{"compound": "La2Ge2Se", "space_group": "R-3m", "system": "at 8 GPa", "method": "mBEEF", "volume [Å³/atom]": 23.4}